[optB86b-vdW] monoclinic HfSnCl₂F₄ (Cm): formation energy from the elements = -2.77 eV atom⁻¹